Simulation summary

| Compound | Symmetry | System | Method | Remark | Result |
|---|---|---|---|---|---|
| CH3CH2O adsorbate on Ni(111) | - | - | rev-vdW-DF2 | - | adsorbate net charge from Bader charge analysis -0.49 e; Δφ on adsorption at 0.85 nm² per adsorbate -0.79 eV; harmonic ν_max of the adsorbate 3011 1/cm |
| Rh2Si | Pnma | Si on Rh's site, the 4c Rh site whose nearest neighbor is Si at 2.39 Å | RPBE + defect scattering theory | not checked against measurements | Tr(Δρ0)/(3c) (c → 0) 62.1 μΩ cm per at.% |